Formula; Case; Method; Remark; NQCC C_Q for ¹⁷O [MHz]
low-density a-InGaZnO4 model with ρ = 5.24 g·cm⁻³; O atom (bonded to 1 In, 2 Ga and 1 Zn at 1.90 to 2.37 Å), undefected host, quenched structure no. 1; r2SCAN with semicore states; "such values missed their lab check; a learned potential made the glass"; 3.74